First-principles data

Within N12, 2H-tantalum(IV) selenide is found to have an average DOS within approximately ±0.2 eV of the Fermi level of 0.808 states/eV per atom. ScSbSe (P4/nmm, #129) (+4.5% uniaxial strain along [001], other dimensions held) was studied in v2-sregTM, where its average DOS within approximately ±0.2 eV of the Fermi level equals 0.441 states/eV per atom. Ba2SrCaCd (P4/mmm) was studied in r²SCAN-L, where its average DOS within approximately ±0.2 eV of the Fermi level equals 1.608 states/eV per atom. Zr$_8$AlIn (P4/m, #83) was studied in DFT (LDA), where its average DOS within approximately ±0.2 eV of the Fermi level equals 1.108 states/eV per atom. Within HSEsol, Pt5In (P-62m) is found to have an average DOS within approximately ±0.2 eV of the Fermi level of 0.771 states/eV per atom. Si$_5$C$_4$Ge (Cm, #8) was studied in WC, where its average DOS within approximately ±0.2 eV of the Fermi level equals 0.096 states/eV per atom. IrCuAl$_6$ (P4/mmm, #123) was studied in DFT-r2SCAN, where its average DOS within approximately ±0.2 eV of the Fermi level equals 0.347 states/eV per atom. Nb$_3$V (Cmcm, #63) was studied in MVS, where its average DOS within approximately ±0.2 eV of the Fermi level equals 1.382 states/eV per atom. HfAlC$_2$ (P4/mmm, #123) was studied in vdW-DF-cx, where its average DOS within approximately ±0.2 eV of the Fermi level equals 0.599 states/eV per atom and its average Fermi velocity equals 4.421 10⁵ m/s. Within DFT-PBEsol, ZrNbC (R3m) is found to have an average DOS within approximately ±0.2 eV of the Fermi level of 0.670 states/eV per atom, an average Fermi velocity of 3.810 10⁵ m/s, a modulus of rigidity (Hill average) of 43.00 GPa, a VRH Young's modulus of 119.0 GPa, an elastic stiffness coefficient c$_{11}$ of 303.3 GPa and an elastic stiffness coefficient c$_{12}$ of 115.7 GPa. ZrPS (P4/nmm, #129) was studied in SG4, where its average DOS within approximately ±0.2 eV of the Fermi level equals 0.324 states/eV per atom. HfZrSi$_2$ (Amm2, #38) (on the lattice of HfZrGa2) was studied in DFT-HSE06, where its average DOS within approximately ±0.2 eV of the Fermi level equals 0.248 states/eV per atom and its average Fermi velocity equals 4.965 10⁵ m/s.